DFT results

When Mo substituting for Si at the coincidence interface of tetragonal MoSi2(110) with β-Si3N4(0001) (Si3N4 strained 3.1% and 2.8% to fit a 3:1 surface-cell match at 29.9°, antisite density one per 0.53 nm²) is calculated with r2SCAN meta-GGA (remark: not checked against measurements; an idealized interface, with no sites tried inside the Si3N4; the fracture surfaces are metastable), the free-surface segregation energy of an antisite atom from a substitutional site in bulk MoSi2 to the MoSi2 fracture surface (negative if bound) is -2.88 eV.
When S substituting for Mo at the coincidence interface of tetragonal MoSi2(110) with Si-terminated 3C-SiC(111) (0.71 nm² of interface per solute atom, surface cell ratio 4:9, relative rotation 0.1°, residual SiC strain -2% / -2.3%) is calculated with r2SCAN meta-GGA (remark: not checked against measurements; an idealized interface, with no sites tried inside the SiC), the energy to move a solute from a substitutional site in bulk MoSi2 to the MoSi2 fracture surface (negative if bound) is -5.82 eV.
We ran r2SCAN meta-GGA on substitutional Si on Mo sites at the MoSi2(110)/TaN(0001) interface (tetragonal MoSi2, N-terminated WC-type TaN) (TaN strained 2.8% and 2.5% to fit a 4:9 surface-cell match at 0.1°, antisite density one per 0.71 nm²) (remark: not checked against measurements; an idealized interface, with no sites tried inside the TaN; the host has moments that may be an artifact; the fracture surfaces are metastable) and found that its free-surface segregation energy of an antisite atom from a substitutional site in bulk MoSi2 to the MoSi2 fracture surface (negative if bound) is -6.99 eV.
We ran r2SCAN meta-GGA on Sb substituting for Si at the coincidence interface of tetragonal MoSi2(110) with Ti-terminated TiN(111) (one solute atom per 0.71 nm², matched at 4:9 surface cells, rotated by 0.1°, TiN strained by 0.9% and 0.6%) (remark: not checked against measurements; an idealized interface, with no sites tried inside the TiN; the conductor would break within itself first) and found that its energy to move a solute from a substitutional site in bulk MoSi2 to the MoSi2 fracture surface (negative if bound) is -2.59 eV.
When Cl substituting for Mo at the coincidence interface of tetragonal MoSi2(110) with bcc Ta(110) (one impurity atom per 1.06 nm², near-coincidence match of 3:7 surface cells, in-plane rotation 24.7°, misfit accommodated by straining the tantalum 1.4% and -3.1%) is calculated with r2SCAN meta-GGA (remark: not checked against measurements; an idealized interface, with no sites tried inside the Ta; a lower, rearranged form isn't counted; the conductor would break within itself first), the energy to move a solute from a substitutional site in bulk MoSi2 to the MoSi2 fracture surface (negative if bound) is -6.91 eV.
When S substituting for Si at the coincidence interface of tetragonal MoSi2(110) with two sheets of graphene (0.71 nm² per solute atom, 4:13 coincidence of surface unit cells, 13.9° in-plane rotation, strain in graphene of 2.1% and 1.8%) is calculated with r2SCAN+rVV10 (remark: not checked against measurements; an idealized interface, with no sites tried inside the graphene), the energy to move a solute from a substitutional site in bulk MoSi2 to the MoSi2 fracture surface (negative if bound) is -2.71 eV.